r2SCAN+rVV10 run on clean (-111) face of HfO2 in the monoclinic phase, surface Hf atom (bonded to 5 O, and to O of the adsorbate; 1.1 Å below the adsorbate-free surface's top heavy atom) beside intact adsorbed EtCOOH, areal coverage of 0.76 per square nanometer (remark: at best metastable, as a reacted form is lower; a bond of the surface opens) finished: shortest bond length Hf-O = 2.04 Å, longest bond length Hf-O = 2.23 Å, bond length Hf-O (to the adsorbate) = 2.03 Å